Simulation summary

According to r2SCAN+rVV10, cubic ZnIn$_2$S$_4$ [Fd$\bar{3}$m, No. 227] (face: (1 1 1)) has a surface energy weighted by Wulff facet area fractions of 0.67 J m⁻², an equilibrium crystal shape (ECS) flatness of 1, an equilibrium crystal shape (ECS) elongation of 1, an equilibrium crystal shape (ECS) sphericity Ψ of 0.98, a formation energy at a particle size of 5 nm of -0.729 eV/atom and a relative area of the {111} form in the equilibrium morphology of 0.0 %.
According to r2SCAN for the defects, against the other code's G0W0 band edges, ZrCuSiAs-type LaZnAsO [P4/nmm] has a p-type doping limit above the G0W0 VBM of -0.44 eV and an E$_{CBM}$(G0W0) − E$_F$ at the n-type doping limit of 0.13 eV.
According to r²SCAN, K2Hf(AsO4)2 [P-3] has a D$_{calc}$ of 3.98 g/cc, an energy relative to competing phases of -7 meV atom⁻¹ and an atomization energy per atom of 5.01 eV/atom.
At the a learned potential, on slabs that it relaxed and DFT didn't level, Bi3 Fe5 O12 [Ia$\bar{3}$d, No. 230] shows a Wulff-averaged surface energy from slabs optimized by a machine learning interatomic potential without DFT relaxation of 1.17 J m⁻², a fractional contribution of the dominant facet family to the Wulff surface area, using MLFF-relaxed rather than DFT-relaxed slabs of 38 %, an equilibrium crystal shape (ECS) flatness (slabs relaxed by ML potential, not DFT) of 1, an equilibrium morphology elongation (slabs optimised with an ML potential, not with DFT) of 1 and a Wulff shape sphericity (MLIP-relaxed slabs, no DFT relaxation) of 0.97.